Formula	Case	Method	Remark	Q − Q<sub>self</sub> for the vacancy hop, with Ni as the self-diffusing atom (barrier difference less binding) [eV]
Ni-site V in amorphous Ni<sub>55</sub>W<sub>45</sub>	mean over sites	PBEsol on r2SCAN geometries	the same calculation in r2SCAN missed its lab check; a learned potential made the glass; only 1 site gave a value; sites were chosen for an easy hop of the host's atom	-0.09